With DFT (r2SCAN), we obtain for TiN (titanium nitride) (Fm-3m, cubic) (relaxed [111] tensile loading at a fixed hydrostatic pressure of −2 GPa, stress and strain measured from equilibrium at that pressure) a separation of the titanium–nitrogen neighbours most extended by the load at 12.5% applied tensile strain of 2.182 Å.